DFT results

At the PBEsol level, a (10$\bar{1}$0) slab of Al3 Ga2 Pt1 Sc3 in P$\bar{6}$2m (film thickness 11.5 Å) shows a surface energy γ of 1.79 J/m2.
At the r2SCAN+rVV10 level, the (101) surface of TiNi2Si3 in I4/mmm (11.0 Å film) (remark: doubtful: it includes the strain energy of another functional's geometry) shows a surface energy γ of 2.20 J/m2.
At the HSE06 level, a (11$\bar{2}$0) slab of As1 La1 Sb1 Y1 in R3m (film thickness 6.5 Å) (remark: doubtful: it includes the strain energy of another functional's geometry) shows a surface energy γ of 1.20 J/m2.
According to EAM (force field), a (110) slab of Al1 Co1 Fe2 in F$\bar{4}$3m (film thickness 6.0 Å) has a surface energy γ of 1.59 J/m2.